| Crystal | Space group | Method | Result | experiment |
|---|---|---|---|---|
| orthorhombic Cs4EuBeTe4 | I222, orthorhombic | GGA-PBE | density ρ 4.27 g/cm3; atomisation energy per atom 2.82 eV atom⁻¹ | - |
| rhombohedral C7N | R-3m, rhombohedral | r²SCAN | density ρ 2.28 g/cm3; formation energy with respect to competing phases 123 meV per atom; atomisation energy per atom 7.14 eV atom⁻¹; Fermi-level density of states 0.06 per eV per atom | - |
| vivianite (Fe3(PO4)2·8H2O) | - | r²SCAN+U+rVV10 | density ρ 2.79 g/cm3; formation energy with respect to competing phases -2 meV per atom | density = 2.71 g/cm³ (vivianite, calculated from X-ray cell) |
| Mn2Rh4AlGe | P4/nmm | r²SCAN | density ρ 9.46 g/cm3; formation energy with respect to competing phases -14 meV per atom; atomisation energy per atom 5.20 eV atom⁻¹; Fermi-level density of states 0.17 per eV per atom | - |
| rhombohedral Bi2GeTe4 | R-3m, rhombohedral | vdW-DF3-opt2 | density ρ 7.34 g/cm3; formation energy with respect to competing phases 5 meV per atom | density = 7.54 g/cm³ (hexagonal, experimental density) |
| orthorhombic SrNi5Ge3 | Cmcm, orthorhombic | r²SCAN | density ρ 7.39 g/cm3; formation energy with respect to competing phases -30 meV per atom; atomisation energy per atom 4.51 eV atom⁻¹; Fermi-level density of states 0.48 per eV per atom | - |
| B8Se12S3I6 | P21/m | r²SCAN+rVV10 | density ρ 3.77 g/cm3; formation energy with respect to competing phases 46 meV per atom; atomisation energy per atom 3.62 eV atom⁻¹ | - |
| BaNi2MnO6 | P312 | r²SCAN | density ρ 5.17 g/cm3; atomisation energy per atom 4.99 eV atom⁻¹ | - |
| hexagonal boron trichloride (BCl3) | P63/m, hexagonal | r²SCAN+D4 | density ρ 1.88 g/cm3; formation energy with respect to competing phases -359 meV per atom | BCl3 (hexagonal, P63): density = 1.8 g/cm³ (calculated from unit cell) |
| Ti3Re4Ni2 | I4/mmm | r²SCAN | density ρ 13.24 g/cm3; atomisation energy per atom 6.34 eV atom⁻¹; Fermi-level density of states 0.50 per eV per atom | - |
| orthorhombic BaAsCl | Pnma, orthorhombic | GGA-PBE | density ρ 4.59 g/cm3; formation energy with respect to competing phases 77 meV per atom; atomisation energy per atom 3.74 eV atom⁻¹ | - |
| Li2Cu2Co5O10 | P-3m1 | r²SCAN | density ρ 5.78 g/cm3; formation energy with respect to competing phases 42 meV per atom; atomisation energy per atom 4.68 eV atom⁻¹; Fermi-level density of states 0.16 per eV per atom | - |
| FeGeO3(OH) | P21 | r²SCAN+U | density ρ 5.25 g/cm3 | - |
| cubic NaCaAl4 | F-43m, cubic | r²SCAN | density ρ 2.27 g/cm3; atomisation energy per atom 3.08 eV atom⁻¹; Fermi-level density of states 0.60 per eV per atom | - |
| gillespite II (BaFeSi4O10) | - | r²SCAN+U | density ρ 3.41 g/cm3; formation energy with respect to competing phases -1 meV per atom | BaFeSi4O10 (gillespite, P4/ncc): density = 3.4 g/cm³ (X-ray density) |
| orthorhombic AgPb2BiTe4 | Cmmm, orthorhombic | r²SCAN+rVV10 | density ρ 8.13 g/cm3; formation energy with respect to competing phases 38 meV per atom; atomisation energy per atom 3.05 eV atom⁻¹; Fermi-level density of states 0.01 per eV per atom | - |
| B2 cobalt aluminide | - | r²SCAN | density ρ 6.27 g/cm3; formation energy with respect to competing phases -99 meV per atom; atomisation energy per atom 4.70 eV atom⁻¹; Fermi-level density of states 0.18 per eV per atom | density = 6.14 g/cm³ (B2, from lattice parameters) |
| cubic Li5Sr8In3 | Pm-3m, cubic | r²SCAN | density ρ 3.16 g/cm3; formation energy with respect to competing phases 19 meV per atom; atomisation energy per atom 2.08 eV atom⁻¹; Fermi-level density of states 0.70 per eV per atom | - |
| hexagonal Ta2Os3Si | P63/mmc, hexagonal | r²SCAN | density ρ 17.48 g/cm3; atomisation energy per atom 7.74 eV atom⁻¹; Fermi-level density of states 0.99 per eV per atom | - |
| tetragonal lanthanum copper oxyselenide (LaCuOSe) | P4/nmm, tetragonal | GGA-PBE | density ρ 6.72 g/cm3; atomisation energy per atom 5.38 eV atom⁻¹ | - |
| orthorhombic W3B8 | Fmmm, orthorhombic | r²SCAN | density ρ 10.67 g/cm3; atomisation energy per atom 6.90 eV atom⁻¹; Fermi-level density of states 0.25 per eV per atom | - |
| monoclinic KNa3WO5 | C2/m, monoclinic | GGA-PBE | density ρ 4.04 g/cm3; formation energy with respect to competing phases -17 meV per atom; atomisation energy per atom 4.80 eV atom⁻¹ | - |
| CuNiO2 | I41/amd | r²SCAN | density ρ 6.77 g/cm3; formation energy with respect to competing phases 29 meV per atom; atomisation energy per atom 4.50 eV atom⁻¹ | - |
| monoclinic La2LuAlO6 | C2/m, monoclinic | r²SCAN | density ρ 7.50 g/cm3; formation energy with respect to competing phases 56 meV per atom; atomisation energy per atom 6.93 eV atom⁻¹ | - |
| monoclinic Cs4Tc6S13 | C2/c, monoclinic | r²SCAN+rVV10 | density ρ 4.48 g/cm3; formation energy with respect to competing phases -39 meV per atom; atomisation energy per atom 4.60 eV atom⁻¹ | - |
| hexagonal Li6CuAsS2 | P63/mmc, hexagonal | r²SCAN | density ρ 2.64 g/cm3; formation energy with respect to competing phases 8 meV per atom; atomisation energy per atom 3.35 eV atom⁻¹ | - |
| triclinic Ca2CrN3 | P-1, triclinic | GGA-PBE | density ρ 3.49 g/cm3; formation energy with respect to competing phases -160 meV per atom; atomisation energy per atom 4.96 eV atom⁻¹ | - |
| cubic FeNi4Al3 | Im-3m, cubic | r²SCAN | density ρ 6.62 g/cm3; atomisation energy per atom 4.77 eV atom⁻¹; Fermi-level density of states 0.447 per eV per atom | - |
| monoclinic CsTaSe5 | P21, monoclinic | r²SCAN+rVV10 | density ρ 5.34 g/cm3; formation energy with respect to competing phases 102 meV per atom; atomisation energy per atom 3.97 eV atom⁻¹ | - |
| trigonal BaAg2Te2 | P-3m1, trigonal | r²SCAN+rVV10 | density ρ 6.57 g/cm3; atomisation energy per atom 3.60 eV atom⁻¹ | - |
| orthorhombic Cs2NaBr3 | Immm, orthorhombic | r²SCAN+rVV10 | density ρ 3.60 g/cm3; formation energy with respect to competing phases 78 meV per atom; atomisation energy per atom 3.08 eV atom⁻¹ | - |
| monoclinic Fe3Si2 | C2/m, monoclinic | r²SCAN | density ρ 7.16 g/cm3; formation energy with respect to competing phases 18 meV per atom; atomisation energy per atom 4.89 eV atom⁻¹; Fermi-level density of states 0.17 per eV per atom | - |